DFT results

compound & space group & functional & work function [eV] \\
\hline
Cu$_{2}$Mg$_{3}$(211) surface & P4$_{1}$32 & DFT (LDA) & 3.76 \\